Computed values

We ran PBEsol on Ti₂LaKO₆ (Fm-3m) and found that its crystal density is 5.228 g/cm^3 and its average nearest-neighbor distance is 2.104 angstrom. When ordered Al₁.₅In₀.₅O₃ (R3) is calculated with PBE, the E_f is -2.6 eV/atom. When ordered ZnTe₀.₂₅Se₀.₇₅ (R3m) is calculated with Stillinger-Weber (force field), the elastic stiffness constant C44 is 24.77 GPa. We ran RPBE on a two-dimensional crystal of ordered CdS₀.₅Se₀.₅ and found that its E_f is -0.4 eV/atom. We ran PBEsol on ordered Na₀.₅Li₀.₅CuSe (P4mm) (-1.5% [001] uniaxial strain) (remark: without LO-TO splitting) and found that its highest Γ-point phonon frequency is 217 cm-1. We ran EAM (force field) on NiCo₄Fe₅ (P4/mmm) (+0.5% (001) biaxial strain) and found that its V/N is 11 Å³ per atom. Measurements on Si0.5Ge0.5 (alloy, amorphous) find an optical gap of 1.43 eV (film, hydrogenated a-Si,Ge:H, about 50 at.% Ge, magnetron sputtered, Tauc plot). When ordered Si₀.₅Ge₀.₅ (P-6m2) is calculated with LDA (remark: doubtful: the gap is so narrow that the bands may be crossed or inverted), the theoretical band gap E_g is 0.1 eV. In experiments on unstrained Co (fcc, Fm-3m), the saturation moment per atom is 1.753 μB (0 K). We ran PBE on face-centered cubic Co ([111] axis strained by +1.5%, remaining dimensions unchanged) and found that its magnetization M is 1.7 Bohr magnetons per atom. When GaLiSSe (P-3m1) is calculated with PBE+D3(BJ) (remark: doubtful: the cell's symmetry or starting geometry may have kept it from a lower structure), the V/N is 21 Å³ per atom. When NbVO5 (Cm) (+0.8% biaxial strain in the (001) plane) is calculated with PBEsol (remark: without LO-TO splitting), the highest Γ-point phonon frequency is 951 cm-1. We ran r2SCAN on Ni₂Ir₃RuSi₃ (P3m1) (-1% [0001] uniaxial strain) and found that its a is 3.864 angstrom, its lattice parameter c is 9.871 angstrom, its crystal density is 11.44 g/cm^3, its average nearest-neighbor distance is 2.352 angstrom, its d_min(Si–first shell) is 2.249 angstrom and its longest Si–neighbour distance in the first coordination sphere is 2.650 angstrom. We ran PBE on BiPdRhLi (F-43m) and found that its V/N is 17 Å³ per atom.